Formula  Case  Theory  Remark  log₁₀ of the rate coefficient in cm³ molecule⁻¹ s⁻¹ at 100 °C in the high-pressure limit  log₁₀ of the rate coefficient in cm³ molecule⁻¹ s⁻¹ at 200 °C in the high-pressure limit  log₁₀ of the rate coefficient in cm³ molecule⁻¹ s⁻¹ at 300 °C in the high-pressure limit  log₁₀ of the rate coefficient in cm³ molecule⁻¹ s⁻¹ at 400 °C in the high-pressure limit
Ni(tmeda)Cl2 + Si2H6 → NiH(tmeda)Cl + SiH3SiH2Cl ligand-transfer reaction in the gas phase  tmeda: tetramethylethylenediamine  transition-state theory with Eckart tunneling on r2SCAN-D4//ωB97X-D3(BJ)  not checked against measurements  -25.2  -23.1  -21.8  -20.8
bimolecular gas-phase abstraction step SiCl3 + AlF3 → SiCl3F + AlF2  -  transition-state theory with Eckart tunneling on PW6B95-D3(BJ)//ωB97X-D3(BJ)  a lower saddle may exist  -17.0  -16.5  -16.1  -15.8
gas-phase silylation Ir(CH2CHCHCH2)Cp + SiH4 → Ir(CH2CHCHCH2)(SiH3) + CpH  -  transition-state theory with Eckart tunneling on PW6B95-D3(BJ)//ωB97X-D3(BJ)  not checked against measurements; in ωB97M-V at 300 °C it's limited by the products' separation, so only an upper bound  -35.1  -29.0  -25.0  -22.4
gas-phase silyl group transfer between MoF6 and Si2H6 producing Mo(SiH3)F5 and SiH3F  -  transition-state theory with Eckart tunneling on PW6B95-D3(BJ)//ωB97X-D3(BJ)  not checked against measurements  -35.2  -30.8  -27.9  -25.9
gas-phase reaction HCl + Si(NH2)4 → NH3 + SiCl(NH2)3  second reactant: a molecular model of an amino group; surface modeled: silicon nitride  transition-state theory with Eckart tunneling on ωB97M-V//ωB97X-D3(BJ)  not checked against measurements; overstated, as the saddle lies below the reactants  -11.2  -11.6  -11.8  -12.0
gas-phase F/N(CH3)2 exchange between WF6 and Al(N(CH3)2)3 yielding W(N(CH3)2)F5 and Al(N(CH3)2)2F  -  transition-state theory with Eckart tunneling on ωB97M-V//ωB97X-D3(BJ)  not checked against measurements; overstated, as the saddle lies below the reactants  -15.3  -15.2  -15.1  -15.0
gas-phase reaction of IrCl(CO)3 with HCl giving the oxidative-addition product IrHCl2(CO)3  -  transition-state theory with Eckart tunneling on PBE0-D3(BJ)//ωB97X-D3(BJ)  the same calculation in ωB97M-V missed its lab check on rates; may be far slower at low pressure  -24.3  -22.0  -20.5  -19.3
gas-phase reaction of Co(CO)2(NO) with CH3OH giving the oxidative-addition product CoH(CH3O)(CO)2(NO)  -  transition-state theory with Eckart tunneling on PW6B95-D3(BJ)//ωB97X-D3(BJ)  the same calculation in ωB97M-V missed its lab check on rates; spin-contaminated; may be far slower at low pressure  -34.5  -30.3  -27.5  -25.5
the gas-phase reaction HfCpCl3 + SiF(OSiH3)3 → HfCpCl2F + SiCl(OSiH3)3  second reactant: a molecular model of a fluoride; surface modeled: silica  transition-state theory with Eckart tunneling on PW6B95-D3(BJ)//ωB97X-D3(BJ)  not checked against measurements; another of the model's groups binds in the highest saddle, which may lie too low  -24.5  -23.1  -22.2  -21.5
the gas-phase ligand exchange WF6 + Si2H6 → WHF5 + SiH3SiH2F  -  transition-state theory with Eckart tunneling on CCSD(T)//ωB97X-D3(BJ)  not checked against measurements; its basis overbinds saddles with such heavy atoms, so the barrier is probably too low  -29.5  -26.2  -24.1  -22.5
vapor-phase addition reaction between Ta((CH3)3CN)(N(CH3)2)3 and N2H4 that yields Ta((CH3)3CNH)(N(CH3)2)3(NH2NH)  -  transition-state theory with Eckart tunneling on r2SCAN-D4//ωB97X-D3(BJ)  not checked against measurements; may be far slower at low pressure  -19.7  -18.7  -18.0  -17.5
gas-phase reaction HfCpCl3 + Si(OOH)(OSiH3)3 → Hf(OOSi(OSiH3)3)Cl3 + CpH  second reactant: a molecular model of a hydroperoxide; surface modeled: silica  transition-state theory with Eckart tunneling on ωB97M-V//ωB97X-D3(BJ)  not checked against measurements; another of the model's groups binds in the highest saddle, which may lie too low; part of the path wasn't followed, so the barrier may be higher  -24.6  -23.3  -22.4  -21.7
gas-phase reaction between MoOCl3 and BH3 yielding the addition product MoH(BH2O)Cl3  -  transition-state theory with Eckart tunneling on PW6B95-D3(BJ)//ωB97X-D3(BJ)  not checked against measurements; part of the path wasn't followed, so the barrier may be higher; overstated, as the saddle lies below the reactants; may be far slower at low pressure  -11.0  -11.6  -11.9  -12.1
the gas-phase oxidative addition Rh(CH2CHCH2)(CO) + Si2H6 → Rh(CH2CHCH2)(SiH3)2(CO)  -  transition-state theory with Eckart tunneling on r2SCAN-D4//ωB97X-D3(BJ)  the same calculation in ωB97M-V missed its lab check on rates; in ωB97M-V at 300 °C it's limited by collisions, so only an upper bound; overstated, as the saddle lies below the reactants; may be far slower at low pressure  -9.5  -9.4  -9.4  -9.4
gas-phase reaction HfCpCl3 + cyclo[OSiH2OSiH2] → Hf(OSiH2OSiH2Cl)CpCl2  second reactant: a molecular model of a siloxane ring of two Si; surface modeled: silica  transition-state theory with Eckart tunneling on r2SCAN-D4//ωB97X-D3(BJ)  not checked against measurements; overstated, as the saddle lies below the reactants  -11.3  -12.2  -12.8  -13.1
gas-phase reaction CH3C(O)OH + Si(OH)3(Si(OH)3) → SiH(OH)3 + Si(OH)3(OC(O)(CH3))  second reactant: a molecular model of an oxygen vacancy, which is an Si-Si bond; surface modeled: silica  transition-state theory with Eckart tunneling on ωB97M-V//ωB97X-D3(BJ)  not checked against measurements  -31.8  -28.5  -26.4  -24.9